Calculated properties

Task: estimate the a mean-field microkinetic model on r2SCAN+rVV10//rev-vdW-DF2 (worse than guessing on published processes) result for thermal ALD of Ru on Ru(0001) from Ru(N,N'-dimethylacetamidinate)2(CO)2, followed by N2H4 (doses: 10 Pa for 2 s then 100 Pa for 10 s, with 5 s purges, Me-amd: N,N'-dimethylacetamidinate) (remark: this model missed its lab check; the model has no sink for the precursor's carbon, so any that stays limits growth; self-limited growth).
Answer: net growth per cycle (GPC) of Ru at 300 °C 4.0 atoms/nm² and net growth per cycle (GPC) of Ru at 400 °C 3.9 atoms/nm²

Q: What does a mean-field microkinetic model on optB88-vdW//rev-vdW-DF2 (worse than guessing on published processes) give for thermal ALD of RuSi on Ru/Si-terminated CsCl-type RuSi(110) from Ru(C6H6)(chd), then SiH4, then H2 (doses: 10 Pa for 2 s then 100 Pa for 10 s then 100 Pa for 10 s, with 5 s purges, chd: 1,3-cyclohexadiene) (remark: this model missed its lab check; growth from the precursor alone may be false; the model has no sink for the precursor's carbon, so any that stays limits growth; self-limited growth, off the film's composition)?
A: The net growth per cycle (GPC) of Ru at 400 °C is 2.3 atoms/nm² and the net growth per cycle (GPC) of Si at 400 °C is 3.4 atoms/nm².